Simulation summary

Compound & Theory & Remark & Adatom adsorption energy E$_{ads}$ (gas-phase atom as zero, negative if bound) [eV] \\
\hline
lone Bi ad-atom directly on MgO(100), with no layer in between & rev-vdW-DF2 & the same calculation in r2SCAN+rVV10 missed its lab check on metal adatoms & -0.526 \\